Within r2SCAN+rVV10, Ni2Cr2O7 (P-31m) is found to have a volume of 13.0 Å³/atom.
Li2TiGeO5 (Aem2) was studied in r²SCAN, where its volume equals 10.7 Å³/atom.